Computed values

In-Zn-Sn compound In3Zn2Sn (P4/mmm), at the lattice parameters of Mg3Zn2Sn | PBEsol | density of states within about 0.2 eV of the Fermi energy 0.401 states/eV per atom
C5GeSi4 (Cm) | LDA | density of states within about 0.2 eV of the Fermi energy 0.122 states/eV per atom